Computed values

Task: estimate the r2SCAN shifted to the HSE06 gap result for Y6TeO12 (R-3).
Answer: long-wavelength limit of the optical refractive index n_∞ 1.91, high-frequency relative permittivity 3.65, real part of the complex refractive index at 589 nm 1.94, Δn (long-wavelength limit) 0.025, birefringence Δn at 589 nm 0.026 and Abbe no. 46

Task: estimate the r2SCAN+rVV10 shifted to the HSE06 gap result for Tl6SnBr8 (R-3).
Answer: long-wavelength limit of the optical refractive index n_∞ 2.26, high-frequency relative permittivity 5.09, real part of the complex refractive index at 589 nm 2.40, Δn (long-wavelength limit) 0.005, birefringence Δn at 589 nm 0.013 and Abbe no. 11

Task: estimate the r2SCAN shifted to the HSE06 gap result for Ba3(Te2O5)(TeO3)Br2 (Pnma).
Answer: long-wavelength limit of the optical refractive index n_∞ 1.91, high-frequency relative permittivity 3.65, real part of the complex refractive index at 589 nm 1.96, Δn (long-wavelength limit) 0.053, birefringence Δn at 589 nm 0.058 and Abbe no. 27

Q: What does r2SCAN shifted to the HSE06 gap give for double perovskite Ca2ScNbO6?
A: The long-wavelength limit of the optical refractive index n_∞ is 2.06, the high-frequency relative permittivity is 4.26, the real part of the complex refractive index at 589 nm is 2.11, the Δn (long-wavelength limit) is 0.015, the birefringence Δn at 589 nm is 0.016 and the Abbe no. is 29.

Q: What does r2SCAN+rVV10 shifted to the HSE06 gap give for KLiCu2Cl4 (I222)?
A: The long-wavelength limit of the optical refractive index n_∞ is 1.77, the high-frequency relative permittivity is 3.12, the real part of the complex refractive index at 589 nm is 1.80, the Δn (long-wavelength limit) is 0.023, the birefringence Δn at 589 nm is 0.014 and the Abbe no. is 29.

Task: estimate the r2SCAN shifted to the HSE06 gap result for CaFe2O4-type strontium yttrium oxide.
Answer: long-wavelength limit of the optical refractive index n_∞ 1.91, high-frequency relative permittivity 3.63, real part of the complex refractive index at 589 nm 1.94, Δn (long-wavelength limit) 0.034, birefringence Δn at 589 nm 0.036 and Abbe no. 45

Task: estimate the r2SCAN shifted to the HSE06 gap result for Ba2CdUO6 (Fm-3m).
Answer: long-wavelength limit of the optical refractive index n_∞ 2.01, high-frequency relative permittivity 4.04, real part of the complex refractive index at 589 nm 2.05, Abbe no. 34, direct-transition absorption onset at α = 1 × 10⁴ cm⁻¹ 4.62 eV and calculated onset–gap separation (E_onset − E_gap) 0.95 eV

Q: What does r2SCAN+rVV10 shifted to the HSE06 gap give for K3Tl2Br5 (C2/m)?
A: The long-wavelength limit of the optical refractive index n_∞ is 1.84, the high-frequency relative permittivity is 3.37, the real part of the complex refractive index at 589 nm is 1.89, the Δn (long-wavelength limit) is 0.010, the birefringence Δn at 589 nm is 0.013 and the Abbe no. is 21.

Q: What does r2SCAN+rVV10 shifted to the HSE06 gap give for Rb2Ce2NpS6 (C2/m)?
A: The long-wavelength limit of the optical refractive index n_∞ is 2.08, the high-frequency relative permittivity is 4.34, the real part of the complex refractive index at 589 nm is 2.33, the Δn (long-wavelength limit) is 0.259, the birefringence Δn at 589 nm is 0.536 and the direct-transition absorption onset at α = 1 × 10⁴ cm⁻¹ is 2.38 eV.

Q: What does r2SCAN+rVV10 shifted to the HSE06 gap give for CsIn2Cl3 (Pmc21)?
A: The long-wavelength limit of the optical refractive index n_∞ is 2.16, the high-frequency relative permittivity is 4.66, the real part of the complex refractive index at 589 nm is 2.36, the Δn (long-wavelength limit) is 0.179, the birefringence Δn at 589 nm is 0.297 and the direct-transition absorption onset at α = 1 × 10⁴ cm⁻¹ is 2.91 eV.

Q: What does r2SCAN+rVV10 shifted to the HSE06 gap give for C10H5BrO3 (P-1)?
A: The long-wavelength limit of the optical refractive index n_∞ is 1.91, the high-frequency relative permittivity is 3.64, the real part of the complex refractive index at 589 nm is 1.99, the Δn (long-wavelength limit) is 0.566, the birefringence Δn at 589 nm is 0.668 and the Abbe no. is 13.

Q: What does r2SCAN shifted to the HSE06 gap give for Ba4GeN4 (P-1)?
A: The long-wavelength limit of the optical refractive index n_∞ is 2.56, the high-frequency relative permittivity is 6.57, the real part of the complex refractive index at 589 nm is 2.91, the Δn (long-wavelength limit) is 0.125, the birefringence Δn at 589 nm is 0.190 and the direct-transition absorption onset at α = 1 × 10⁴ cm⁻¹ is 2.22 eV.

Q: What does r2SCAN+rVV10 shifted to the HSE06 gap give for PtOF2 (Pca21)?
A: The long-wavelength limit of the optical refractive index n_∞ is 2.32, the high-frequency relative permittivity is 5.40, the real part of the complex refractive index at 589 nm is 2.47, the Δn (long-wavelength limit) is 0.092, the birefringence Δn at 589 nm is 0.150 and the direct-transition absorption onset at α = 1 × 10⁴ cm⁻¹ is 2.64 eV.

Task: estimate the r2SCAN+rVV10 shifted to the HSE06 gap result for NaInBr3 (R3).
Answer: long-wavelength limit of the optical refractive index n_∞ 1.98, high-frequency relative permittivity 3.92, real part of the complex refractive index at 589 nm 2.13, Δn (long-wavelength limit) 0.003, birefringence Δn at 589 nm 0.015 and direct-transition absorption onset at α = 1 × 10⁴ cm⁻¹ 2.70 eV

Task: estimate the r2SCAN shifted to the HSE06 gap result for K2PbIn2O6 (C2/m).
Answer: long-wavelength limit of the optical refractive index n_∞ 1.89, high-frequency relative permittivity 3.56, real part of the complex refractive index at 589 nm 1.94, Δn (long-wavelength limit) 0.116, birefringence Δn at 589 nm 0.128 and Abbe no. 20

Q: What does r2SCAN+rVV10 shifted to the HSE06 gap give for C24H12F8I2N6O2 (P-1)?
A: The long-wavelength limit of the optical refractive index n_∞ is 1.90, the high-frequency relative permittivity is 3.60, the real part of the complex refractive index at 589 nm is 2.01, the Δn (long-wavelength limit) is 0.431, the birefringence Δn at 589 nm is 0.534 and the direct-transition absorption onset at α = 1 × 10⁴ cm⁻¹ is 2.80 eV.

Task: estimate the r2SCAN shifted to the HSE06 gap + spin-orbit coupling result for KBiCl4 (C2/c).
Answer: long-wavelength limit of the optical refractive index n_∞ 1.87, high-frequency relative permittivity 3.48, real part of the complex refractive index at 589 nm 1.94, Δn (long-wavelength limit) 0.050, birefringence Δn at 589 nm 0.051 and Abbe no. 14

Q: What does r2SCAN+rVV10 shifted to the HSE06 gap give for K3Ta2AsSe11 (Cc)?
A: The long-wavelength limit of the optical refractive index n_∞ is 2.72, the high-frequency relative permittivity is 7.42, the real part of the complex refractive index at 589 nm is 3.34, the Δn (long-wavelength limit) is 0.392, the birefringence Δn at 589 nm is 0.990 and the direct-transition absorption onset at α = 1 × 10⁴ cm⁻¹ is 2.02 eV.

Task: estimate the r2SCAN shifted to the HSE06 gap result for Ag3NSeO3 (R3c).
Answer: long-wavelength limit of the optical refractive index n_∞ 2.20, high-frequency relative permittivity 4.84, real part of the complex refractive index at 589 nm 2.34, Δn (long-wavelength limit) 0.021, birefringence Δn at 589 nm 0.030 and direct-transition absorption onset at α = 1 × 10⁴ cm⁻¹ 2.27 eV

Q: What does r2SCAN shifted to the HSE06 gap give for Rb2SiP4O13 (P-1)?
A: The long-wavelength limit of the optical refractive index n_∞ is 1.56, the high-frequency relative permittivity is 2.42, the real part of the complex refractive index at 589 nm is 1.57, the Δn (long-wavelength limit) is 0.020, the birefringence Δn at 589 nm is 0.021 and the Abbe no. is 88.

Task: estimate the r2SCAN shifted to the HSE06 gap result for Sr4Sn3O10 (I4/mmm).
Answer: long-wavelength limit of the optical refractive index n_∞ 1.88, high-frequency relative permittivity 3.53, real part of the complex refractive index at 589 nm 1.91, Δn (long-wavelength limit) 0.012, birefringence Δn at 589 nm 0.012 and Abbe no. 38

Q: What does r2SCAN+rVV10 shifted to the HSE06 gap give for NaSrYCl6 (P-31c)?
A: The long-wavelength limit of the optical refractive index n_∞ is 1.67, the high-frequency relative permittivity is 2.79, the real part of the complex refractive index at 589 nm is 1.69, the Δn (long-wavelength limit) is 0.025, the birefringence Δn at 589 nm is 0.026 and the Abbe no. is 43.

Task: estimate the r2SCAN+U shifted to the HSE06 gap result for Co3(SeO3)3·H2O (P-1).
Answer: long-wavelength limit of the optical refractive index n_∞ 1.84, high-frequency relative permittivity 3.39, real part of the complex refractive index at 589 nm 1.88, Δn (long-wavelength limit) 0.070, birefringence Δn at 589 nm 0.075 and Abbe no. 34

Q: What does r2SCAN shifted to the HSE06 gap give for La2AgS4 (P21/c)?
A: The long-wavelength limit of the optical refractive index n_∞ is 2.63, the high-frequency relative permittivity is 6.93, the real part of the complex refractive index at 589 nm is 2.83, the Δn (long-wavelength limit) is 0.055, the birefringence Δn at 589 nm is 0.056 and the Abbe no. is 9.6.

Task: estimate the r2SCAN+rVV10 shifted to the HSE06 gap result for Na2HoYSe4 (P2/m).
Answer: long-wavelength limit of the optical refractive index n_∞ 2.36, high-frequency relative permittivity 5.57, real part of the complex refractive index at 589 nm 2.51, Δn (long-wavelength limit) 0.126, birefringence Δn at 589 nm 0.171 and direct-transition absorption onset at α = 1 × 10⁴ cm⁻¹ 3.62 eV

Task: estimate the r2SCAN shifted to the HSE06 gap result for CsLaCuO3 (C2/m).
Answer: long-wavelength limit of the optical refractive index n_∞ 2.13, high-frequency relative permittivity 4.55, real part of the complex refractive index at 589 nm 2.28, Δn (long-wavelength limit) 0.586, birefringence Δn at 589 nm 0.865 and direct-transition absorption onset at α = 1 × 10⁴ cm⁻¹ 3.33 eV

Q: What does r2SCAN+U shifted to the HSE06 gap give for CaMg30FeO32 (P4/mmm)?
A: The long-wavelength limit of the optical refractive index n_∞ is 1.73, the high-frequency relative permittivity is 3.00, the real part of the complex refractive index at 589 nm is 1.75, the Δn (long-wavelength limit) is 0.002, the birefringence Δn at 589 nm is 0.002 and the Abbe no. is 55.

Q: What does r2SCAN shifted to the HSE06 gap give for bismuth oxysulfide (Bi2O2S) (P-3m1)?
A: The long-wavelength limit of the optical refractive index n_∞ is 2.99, the high-frequency relative permittivity is 8.93, the real part of the complex refractive index at 589 nm is 3.31, the Δn (long-wavelength limit) is 0.044, the birefringence Δn at 589 nm is 0.031 and the direct-transition absorption onset at α = 1 × 10⁴ cm⁻¹ is 2.83 eV.

Task: estimate the r2SCAN+rVV10 shifted to the HSE06 gap result for PtSeS (R-3m).
Answer: long-wavelength limit of the optical refractive index n_∞ 3.70, high-frequency relative permittivity 13.7, real part of the complex refractive index at 589 nm 4.87, Δn (long-wavelength limit) 0.559, birefringence Δn at 589 nm 1.223 and direct-transition absorption onset at α = 1 × 10⁴ cm⁻¹ 1.53 eV

Task: estimate the r2SCAN+U shifted to the HSE06 gap result for ZnCo(PO4)(OH) (P-1).
Answer: long-wavelength limit of the optical refractive index n_∞ 1.65, high-frequency relative permittivity 2.73, real part of the complex refractive index at 589 nm 1.67, Δn (long-wavelength limit) 0.028, birefringence Δn at 589 nm 0.030 and Abbe no. 53

Task: estimate the r2SCAN+rVV10 shifted to the HSE06 gap result for AlTe (R3m).
Answer: long-wavelength limit of the optical refractive index n_∞ 2.75, high-frequency relative permittivity 7.56, real part of the complex refractive index at 589 nm 3.05, Δn (long-wavelength limit) 0.170, birefringence Δn at 589 nm 0.186 and direct-transition absorption onset at α = 1 × 10⁴ cm⁻¹ 2.77 eV

Q: What does r2SCAN shifted to the HSE06 gap give for Zn4B6O12Se (I-43m)?
A: The long-wavelength limit of the optical refractive index n_∞ is 1.79, the high-frequency relative permittivity is 3.22, the real part of the complex refractive index at 589 nm is 1.81, the Abbe no. is 56, the direct-transition absorption onset at α = 1 × 10⁴ cm⁻¹ is 6.21 eV and the calculated onset–gap separation (E_onset − E_gap) is 0.01 eV.